Computed values

compound; symmetry; theory; G_Hill [GPa]; E_Hill [GPa]; stiffness matrix element C11 [GPa]; stiffness matrix element C12 [GPa]; stiffness matrix element C13 [GPa]; stiffness matrix element C33 [GPa]
VHg2Ga; P4/mmm; PET-OMat-S (machine-learned potential); 23.03; 60.97; 91.70; 60.73; 36.89; 76.17
Cd2SnS2Se; P3m1; GGA-PBEsol; 29.64; 78.20; 111.3; 51.93; 54.82; 102.3